CO on an otherwise clean Pt(111) surface, adsorbed as the whole molecule, 0.94 per square nanometre | rev-vdW-DF2 | shortest bond from adsorbate C to surface Pt 2.10 Å